DFT results

r2SCAN+rVV10 predicts that Hg₃CrSe₂F₆ (space group P-3m1) has a max. atomic moment of 1.61 Bohr magnetons, a saturation magnetic polarisation Js of 0.11 T and an energy of the lowest non-ferromagnetic order relative to the ferromagnetic state of 0.0 meV per magnetic atom.